DFT results

aqueous [Cu(H2PO4)(H2O)4]⁺, square pyramidal, doublet, ligand bound by 1 phosphoryl O, protonated at phosphoryl O ×2; ligand, in any protonation state: phosphate; B3LYP-D4/C-PCM with 12 explicit outer waters; average distance from copper to the bound phosphoryl oxygen 1.955 Å; average Cu–O distance to the coordinated water molecules 2.074 Å; no. of H-bonds donated to outer H₂O 9; H-bond count with outer waters (solute as acceptor) 6